Cs2GeI2Cl2 (Fmm2, no. 42) by HSEsol → magnetic moment 0.00 μB per atom
CaV2O5 (Pmmn) by r2SCAN+U → magnetic moment 0.00 μB per atom